1. Sr<sub>8</sub>RhZn<sub>2</sub> [C2/m]: r²SCAN+rVV10 net moment 0.0 μB/atom
2. V<sub>3</sub>PdAu [I4mm], gold-197 Mössbauer spectra: DFT-r2SCAN quadrupole splitting (Au) -1.30 mm/s, field gradient Vzz (Au) -12.3 ×10²¹ V/m², field gradient's asymmetry (Au) 0.00